Computed values

Calculations on Ta2TiO6 (space group P42/mnm, #136) with r²SCAN+rVV10 (remark: doubtful: it includes the strain energy of another functional's geometry) yield a formation energy from the elements of -3.09 eV/atom.

With HSE, we obtain for Cs2KRbSe6 (space group Cm, #8) a formation energy from the elements of -0.91 eV/atom.

Calculations on the (001) surface of Sc2Ta3C4 (space group C2/m) (20.6 Å film) with r²SCAN yield a work function of 2.63 eV.

Calculations on PbSn2Se2Te(11-20) (space group P3m1, #156) (8.6 Å slab) with MS-B86bl (remark: doubtful: it includes the strain energy of another functional's geometry) yield a surface formation energy of 0.16 J m⁻².

Calculations on Sn3SiGe2N8 (space group Cm, #8) with r²SCAN (remark: doubtful: two programs disagree under PBEsol) yield a formation energy from the elements of -0.04 eV/atom.

Calculations on MgC2 (magnesium dicarbide) (space group P42/mnm, #136) with HSE yield a calculated maximum gap around the Fermi energy of 3.772 eV and a calculated occupied-unoccupied gap of 3.772 eV.

With HSE03, we obtain for In2GaP2As(010) (space group Cm, #8) (4.1 Å slab) a valence band maximum below the vacuum level of 5.67 eV.

With revTPSS, we obtain for Nb4Co4SiGe3 (space group P-43m, #215) an alloy formation enthalpy from the F-43m parent compounds NbCoGe and NbCoSi of 0.337 meV atom⁻¹.